| compound | space group | case | theory | remark | defect formation energy at the valence band maximum (q = +2) [eV] | defect formation energy at the valence band maximum (q = +1) [eV] |
|---|---|---|---|---|---|---|
| BaCa2ZnS4 | Cmcm | S vacancy, site 4a at 0 0 0, in the growth that favours it most | r2SCAN with HSE06 band edges | further charges may be stable; The perfect crystal gains by a distortion that a defect or a carrier set off in another calculation, so it is probably unstable at 0 K, and these numbers are for the undistorted form | -2.06 | 0.12 |